crystal; symmetry; method; result
Y₂MgCu₄Ga₃; P4̄m2; r2SCAN; "Y-4d N(EF) per eV per Y atom 1.05; Cu-3d N(EF) per eV per Cu atom 0.13; Ga-4s N(EF) per eV per Ga atom 0.035; Ga-4p N(EF) per eV per Ga atom 0.67"
Sr₂Ag₂Zn₁₅; R3̄m; r2SCAN; "reflectivity at 450 nm 69 %; reflectivity at 550 nm 70 %; reflectivity at 633 nm 68 %; reflectivity at 650 nm 69 %"
LaIrSi₂; Cmcm; r2SCAN; "Si 3p electron count per atom (filled states) 2.8; band center ε_3p − EF of occupied Si states -3.49 eV"
FeAl₂; Pnma; r2SCAN; "Fe 3d electron count per atom (filled states) 7.0; band center ε_3d − EF of occupied Fe states -2.22 eV; Al 3p electron count per atom (filled states) 2.3; band center ε_3p − EF of occupied Al states -4.39 eV"
Y₂CuAu₄Al₃; P4̄m2; r2SCAN; "CIE L* 80; color coordinate a* 3; CIE b* 20; chroma (C*ab) 21"
Pd₁₂Au₆Sb; R3̄; r2SCAN; D(EF) 0.58 per eV per atom
CrPd₂Au₆; C2/m; r2SCAN; "principal EFG component Vzz at the Cr site 0.69 ×10²¹ V/m²; Cr quadrupolar asymmetry parameter ηQ 0.32; unsigned quadrupole coupling constant (QCC) of Cr 2.51 MHz; highest pure quadrupole resonance frequency of chromium 1.28 MHz; principal EFG component Vzz at the Pd site -2.31 ×10²¹ V/m²; Pd quadrupolar asymmetry parameter ηQ 0.09"
Tl2TiBr2Cl4; C2/m; r2SCAN+rVV10; E_form -1.52 eV atom⁻¹
Mg3MnO2(BO3)2; C2/m; r2SCAN+U; "average Bader volume per Mg atom 4.6 Å3; average Bader volume per Mn atom 7.0 Å3; average Bader volume per B atom 1.5 Å3; average Bader volume per O atom 13.4 Å3"
C11H12O5S; P-1; r2SCAN+rVV10; me* 2.80 m0
Ag₃BiF₇; Cm; r2SCAN; Weiss temperature 246 K
Zr₂ZnSi₂; C2/m; r2SCAN; "nearest-neighbour Si–Si distance 2.39 Å; distance between the nearest zinc and silicon atoms 2.41 Å; distance between the nearest zirconium and silicon atoms 2.75 Å"
Pd3Al7; Im-3m; r2SCAN; compression modulus 119 GPa
BaLaCuS₃; Cmcm; r2SCAN+rVV10; E_form -2.00 eV atom⁻¹
Ba6AuIn; R-3; r2SCAN; "⟨q_Bader⟩(Ba) 0.74 e; ⟨q_Bader⟩(Au) -2.17 e; ⟨q_Bader⟩(In) -2.19 e"
TaWO₅; C2/c; r2SCAN+U; me* 0.63 m0
BaCu₂GeS₄; P3₁21; r2SCAN; "Ba 5p electron count per atom (filled states) 6.0; VBM-referenced center of mass of the occupied Ba 5p partial DOS -12.68 eV; Cu 3d electron count per atom (filled states) 9.8; VBM-referenced center of mass of the occupied Cu 3d partial DOS -1.71 eV; Ge 4s electron count per atom (filled states) 1.2; VBM-referenced center of mass of the occupied Ge 4s partial DOS -10.72 eV"
Ni₂Cu₃Au₂; C2/m; r2SCAN; "plasma frequency ωp 5.02 eV; rms electron group velocity at EF 5.48 ×10⁵ m/s; bulk resistivity × electron mean free path 11.6 ×10⁻¹⁶ Ω m²; minimum plasma energy ħω_p 4.67 eV; ħω_p (max) 5.34 eV; ρλ product along the best axis 10.5 ×10⁻¹⁶ Ω m²"
SrY4Si3O13; P63; HSE06; "calculated smallest direct gap 6.50 eV; calculated energy gap including spin-orbit interaction 6.50 eV"
SrAu₆In₂Al₂; C2/m; r2SCAN; "Au 5d electron count per atom (filled states) 9.7; band center ε_5d − EF of occupied Au states -4.93 eV; In 5s electron count per atom (filled states) 1.4; band center ε_5s − EF of occupied In states -5.61 eV; In 5p electron count per atom (filled states) 2.3; band center ε_5p − EF of occupied In states -3.75 eV"
Er₆Zn₂₃; Fm3̄m; r2SCAN; "C11 137 GPa; C12 64.1 GPa; C44 61.4 GPa"
C₄H₄Mo₂N₂O₆; Pbca; r2SCAN+rVV10; "average Bader volume per Mo atom 9.1 Å3; average Bader volume per C atom 9.4 Å3; average Bader volume per O atom 15.1 Å3; average Bader volume per N atom 13.3 Å3; average Bader volume per H atom 5.9 Å3"
V₃Mo₃Si₂; Pmm2; r2SCAN; D(EF) 0.37 per eV per atom
La₁₂Rh₆Sn; Im3̄; r2SCAN; "La 5d electron count per atom (filled states) 2.1; band center ε_5d − EF of occupied La states -1.68 eV; La 4f electron count per atom (filled states) 0.2; band center ε_4f − EF of occupied La states -1.71 eV; Rh 4d electron count per atom (filled states) 8.3; band center ε_4d − EF of occupied Rh states -2.51 eV"